{"compound": "CaRhIr2Ga4", "space_group": "R-3m", "method": "r2SCAN meta-GGA", "first-neighbor distance r(Ir–Ga) [angstrom]": 2.53, "first-neighbor distance r(Rh–Ga) [angstrom]": 2.54, "first-neighbor distance r(Ca–Ga) [angstrom]": 3.04}
{"compound": "Co3SnN", "space_group": "Fd-3m", "method": "r2SCAN meta-GGA", "mean atomic volume [Å³/atom]": 12.4}
{"compound": "Ca₂Ag₂In", "space_group": "C2/c", "method": "r2SCAN meta-GGA", "remark": "metallic, and in good metals electrons carry most of the heat", "K/μ": 2.55, "longitudinal sound velocity v_L [km/s]": 3.65, "transverse sound velocity [km/s]": 1.85, "average elastic wave velocity v_m [km/s]": 2.08, "T_D [K]": 211, "minimum lattice thermal conductivity κ_min [W/(m·K)]": 0.48}
{"compound": "Mg14CoCrO16", "space_group": "Pmmm", "method": "r2SCAN+U", "volume magnetization μ_0M [T]": 0.22, "spin polarisation at the Fermi level [%]": -61}